crystal	space group	functional	remark	result
NbAs (001) (I4_1md) contact on ZnO (11-20) (P6_3mc)	-	r2SCAN+rVV10 with HSE06 band edges	this method failed a lab check: a barrier's change between two metals on one substrate	n-type barrier height -0.0314 eV; p-type barrier height 2.55 eV
BAs (111)B (F-43m) covered by Fe (111) (Im-3m), lattice match 2	-	r2SCAN+rVV10	this method failed a lab check: work of separation	ideal work of separation 3.39 J/m²
NiAs-type vanadium monotelluride	-	r2SCAN+rVV10	-	calculated energy band gap 0.49 eV
Ru2VGe	Fm-3m	r²SCAN	the magnetic order is undecided	largest atom-resolved magnetic moment 1.04 μB; Js 0.22 T; Fermi-level spin polarization magnitude 98 %; min(E_non-FM) − EFM 4 meV per magnetic atom